1. gaseous YEt2(NH2), name: amidodiethylyttrium: ωB97X-D3(BJ) distance between the central Y atom and a coordinating C atom 2.337 Å, Y–N distance 2.152 Å, C–Y–C angle 122 degrees, angle subtended at Y by C and N 118 degrees
2. a-SiO2 at a surface coverage of 4.1 OH/nm², reaction O-H* + O-SnMe3* → (O)2SnMe2* + CH4 (later ligand exchange; following O-H* + SnMe4 → O-SnMe3* + CH4; the grafted Sn is bonded to one O of the surface), 1.45 nm² cell: r2SCAN+rVV10 (remark: one patch of a glass that a learned potential made) TS bond length of the new H-C bond 1.48 Å, TS bond length of the new Sn-O bond 2.22 Å, saddle-point distance R(O···H) of the bond broken in the reaction 1.15 Å, saddle-point distance R(Sn···C) of the bond broken in the reaction 2.42 Å, lower bound on the imaginary barrier frequency ω‡ 1097 cm-1
3. Cu (Fm-3m, cubic), freestanding (111) thin film (t = 0.62 nm), 3 atomic layers, with 9 O atoms/nm² adsorbed in an ordered layer on the top face, 300 K, current along [1-21]: RPBE on rescaled r2SCAN geometries (remark: not checked against measurements; functionals differ widely on its moments) fraction of bulk conductivity at the same constant scattering time 0.364
4. formation of AlI2* and I* from AlI3* on the Al/Sc-terminated Al3Sc(111) slab with Al preadsorbed at an areal density of 16.4 nm⁻², 1.16 nm² cell: RPBE//rev-vdW-DF2 (remark: the surface itself rearranges; counts from the reactant's rearranged layer) E_TS relative to the gas-phase reactant -1.29 eV, ΔE_a,app (covered − clean), with gas-phase reference states -0.16 eV
5. single Mo adatom on W-substituted Al(111) (W in 1/4 of the top layer): RPBE (remark: not checked against measurements; the adatom is partly embedded, or the surface buckles under it; the added element's arrangement is assumed) minimum activation energy for surface diffusion by hopping 2.189 eV, adatom–surface atom exchange barrier, E_ex 0.845 eV
6. Nb_3/graphene, lowest form found, unreacted with the surface: DFT (PBEsol) (remark: the same calculation in r2SCAN+rVV10 missed its lab check) energy gain per atom on clustering of isolated adatoms (positive if clustering is favourable) 2.48 eV, E_(N−1) + E_1 − E_N (adsorbed clusters and isolated adatom) 4.48 eV, E/atom above the bulk metal 3.23 eV
7. hexagonal La2O3(0001), originally bare, with an adsorbed HCl density of 5.8 nm⁻², 1.20 nm² cell: r2SCAN+rVV10 (remark: a rebuilt layer, which a real surface needn't reach) number of severed backbonds in the slab cell 9
8. amorphous In-Zn-O with In:Zn = 1:5, O atom (neighbours Zn at 1.97 Å (which has 4 O), Zn at 1.98 Å (5 O), Zn at 2.07 Å (4 O), In at 2.16 Å (5 O); 2.86 Å from the defect) at an O vacancy (charge +2; the missing O was bonded to 2 In and 2 Zn; nearest metals In at 1.8 Å, Zn at 2.2 Å, Zn at 2.5 Å, In at 2.9 Å and Zn at 3.2 Å): r2SCAN with half a core hole (remark: such values missed their lab check; a learned potential made the glass) O K-edge onset energy relative to that of the same atom in the defect-free cell -2.14 eV, O K-edge XAS spectral centroid relative to that of the same atom in the absence of the defect -0.16 eV
9. gas-phase dissociative electron attachment e⁻ + MnCp(CO)2(PH3) → Mn(CO)2(PH3)⁻ + Cp: ωB97M-V//ωB97X-D3(BJ) (remark: not checked against measurements; the double hybrid and the other functionals disagree; spin-contaminated) minimum energy thermochemically required for the reaction at 0 K 3.70 eV
10. bare Nb(110), reaction TiCl4 → TiCl3* + Cl* (dissociative adsorption), 1.23 nm² cell: rev-vdW-DF2//r2SCAN+rVV10 (remark: not checked against measurements; a structure isn't fully relaxed; its electronic state is in doubt) reaction energy with the separated reactants as the zero of energy, to the product -3.73 eV
11. baddeleyite-type HfO2, silicon–silicon defect pair (Si_Hf–Si_Hf), charge -2: DFT (r2SCAN) (remark: such values missed their lab check) initial-state shift in O 1s core-electron binding energy (ΔCEBE) from its perfect-crystal value, for a single atom 1.5 Å from the defect center -0.66 eV, initial-state shift in O 1s core-electron binding energy (ΔCEBE) from its perfect-crystal value, for a single atom 1.9 Å from the defect center 0.36 eV, initial-state shift in O 1s core-electron binding energy (ΔCEBE) from its perfect-crystal value, for a single atom 2.0 Å from the defect center -0.04 eV, initial-state shift in O 1s core-electron binding energy (ΔCEBE) from its perfect-crystal value, for a single atom 2.3 Å from the defect center -0.01 eV, initial-state shift in O 1s core-electron binding energy (ΔCEBE) from its perfect-crystal value, for a single atom 3.0 Å from the defect center 0.20 eV, initial-state shift in O 1s core-electron binding energy (ΔCEBE) from its perfect-crystal value, for a single atom 3.1 Å from the defect center -1.11 eV
12. amorphous-phase Ir45Ta30N25, melt-quenched: r2SCAN on PBEsol geometries (remark: a learned potential made the glass) estimated proportion of the projected density of states (PDOS) at E_F due to Ir 70 %, estimated proportion of the projected density of states (PDOS) at E_F due to Ta 26 %, estimated proportion of the projected density of states (PDOS) at E_F due to N 4 %
13. the gas-phase oxidative addition Pt(CH3)2(CO) + HBr → PtH(CH3)2Br(CO): ωB97X-D3(BJ) (remark: a species has a lower, rearranged form) reaction entropy ΔS_r (298 K, 1 bar) -143.9 J/(mol K), vibrational zero-point term in Δ_rH 12.6 kJ mol⁻¹
14. anatase TiO2, titanium-site yttrium (Y_Ti), net spin 1 μB at charge 0 and 0 μB at charge -1: hybrid DFT (HSE06) (remark: the same atoms are lower as another defect; from an extrapolated curve; such values missed their lab check) Franck–Condon energy E_FC in final charge state 0, from the ground-state geometry of initial charge state -1 1.33 eV, S (q = 0, from the q = -1 geometry) 33
15. surface reaction cyclo[C(CH2CH3)(O)CHCHCHCH](ads) → EtCp(ads) + O(ads) on Ir(100): harmonic transition-state theory on optB88-vdW//rev-vdW-DF2 (remark: the same calculation in rev-vdW-DF2 missed its lab check on barriers) log10 of the rate constant of the forward reaction in s⁻¹ at 200 °C 7.6, log10 of the rate constant of the forward reaction in s⁻¹ at 300 °C 8.6, log10 of the rate constant of the forward reaction in s⁻¹ at 400 °C 9.3, log10 of the reverse rate coefficient in s⁻¹ per surface site at 300 °C, for unit coverages of the reacting species 0.9
16. O vacancy close to the GaN(0001)/Al2SiO5 interface, 1.1 Å into the amorphous Al2SiO5 from interface 2, the N face, (000-1), of GaN against Al2SiO5, at a site bonded to 2 Al + 1 Si: TASK (remark: one site in one model; a lower structure may be missing; the same calculation in HSE06 missed its lab check) U_eff (q = +1) -1.51 eV
17. rutile GeO2(110) pre-fluorinated to 5.6 terminal and 5.6 bridging F per nm², with 3.7 HF per nm² subsequently adsorbed, 1.07 nm² cell: rev-vdW-DF2//r2SCAN+rVV10 (remark: a rebuilt layer, which a real surface needn't reach; sensitive to the slab's thickness) ΔE_vac vs. the unmodified surface (referenced to the potential deep in the slab) -0.34 eV
18. aqueous cleavage of the Si-Si bond of SiF-Si at a corner of a ten-atom cage cut from silicon and capped with H, as on a (111) face (a cluster model of silicon) by HF with H3O⁺, 3 further explicit waters, etchant at 1 mol/L, its parts already together, associative path: ωB97M-V/C-PCM//B3LYP-D4 (remark: this method missed its lab check) relative Gibbs energy of the pre-reactive complex (25 °C, separated reactants as zero) 38.0 kJ mol⁻¹, Gibbs free energy difference ΔG at 25 °C of transition state 1 (Si-F formation accompanied by H transfer) with respect to the sum of the isolated reactants 98.8 kJ mol⁻¹, Gibbs free energy of the intermediate (adduct) relative to the separated reactants at 25 °C 96.5 kJ mol⁻¹, relative Gibbs free energy of transition state 2 at 25 °C (Si–Si bond cleavage and H transfer, separated reactants taken as zero) 145.9 kJ mol⁻¹, Gibbs energy ΔG of the post-reactive complex relative to the reactants at infinite separation (25 °C) -59.0 kJ mol⁻¹
19. Si22C22O33H66 model of organosilicate glass (SiCOH) with a methyl-to-silicon ratio of 1, reaction Si-O + CH3OH → Si-OCH3 + H-O of one molecule with one Si-O bond, at one 1.62 Å bond picked as typical, with the attacked Si bonded to 3 O and 1 C, and the leaving O to 2 Si at an angle of 132° to the bond: transition-state theory on r2SCAN+rVV10 (remark: not checked against measurements; the glass is a bond-switching model; no tunnelling or back reaction) log10(A/s⁻¹) at 900 °C (ZPE term included in A) 12.6
20. amorphous In-Zn-O with In:Zn = 1:2, Zn atom (neighbours O at 1.94, 1.97, 2.08 and 2.22 Å; H at 1.75 Å; nearest metal Zn at 2.81 Å; 1.75 Å from the defect) at interstitial H (charge -1; as H on metal; nearest metals Zn at 1.8 Å, In at 2.0 Å, In at 2.1 Å, Zn at 2.9 Å and Zn at 2.9 Å): r2SCAN ΔSCF (remark: not checked against measurements; a learned potential made the glass; usually not the lowest form at this charge; includes a lasting rearrangement of the glass; without the cell's charged background, about 0.2 eV higher per unit of positive charge) ΔBE(Zn 2p) relative to the Zn mean in the defect-free film 0.03 eV
21. wurtzite AlN, yttrium–magnesium defect pair (Y_Al–Mg_Al), in its lowest form at each charge: HSEsol (remark: not checked against measurements) relaxation volume ΔV_rel of the +1 charge state, Fermi energy at the valence band edge 16.2 Å^3, defect relaxation volume in charge state +1 at E_F = E_CBM 23.0 Å^3, change in formation energy per unit tensile biaxial strain in the (001) plane for charge state +1 with the Fermi level at the valence band maximum -321 meV/%, lowest slope of formation energy vs. tensile strain among defect orientations, uniaxial stress along [100], charge +1, Fermi level at the valence band maximum -130 meV/%, maximum strain derivative of the defect formation energy over orientations, uniaxial tension along [100], charge state +1, Fermi level at the VBM -90 meV/%
22. amorphous SnO2, reaction Sn-O + NH3 → Sn-NH2 + H-O of one molecule with one Sn-O bond, at one 2.07 Å bond picked as typical, with the attacked Sn bonded to 5 O, and the leaving O to 3 Sn at angles of 113° and 128° to the bond: r2SCAN+rVV10 (remark: a learned potential made the glass) computed supercell bandgap at the Γ point prior to insertion of the molecule 1.05 eV, computed supercell band gap at Γ with the unreacted molecule nearby 1.19 eV
23. single Cr adatom on free-standing pristine monolayer 1H-MoS2 under 4% biaxial tensile strain, where it lands: r2SCAN+rVV10 QTAIM charge of Cr 0.97 e, minimum Cr–S separation 2.38 Å, minimum Cr–Mo separation 2.85 Å
24. amorphous Ga-Zn-O with Ga:Zn = 5:1, Ga atom (with a share of the trapped electrons; neighbours O at 1.80, 1.90 and 1.96 Å; nearest metal Ga at 2.35 Å; 1.77 Å from the defect) at an O vacancy holding one H (charge -1; as H on metal; the missing O was bonded to 3 Ga; nearest metals Ga at 1.8 Å, Ga at 1.8 Å, Ga at 1.9 Å, Zn at 3.6 Å and Ga at 3.6 Å): LAK ΔSCF on r2SCAN geometries (remark: not checked against measurements; a learned potential made the glass; metals trap two of the electrons; without the cell's charged background, about 0.2 eV higher per unit of positive charge) ΔBE(Ga 2p) relative to the Ga mean in the defect-free film -1.01 eV